Crystal  Functional  Energy of the quintet relative to the singlet [kJ/mol]  ET − ES [kJ mol⁻¹]
gaseous Co(OAc)3  r2SCAN-D4//PBE0-D3(BJ)  73.8  58.8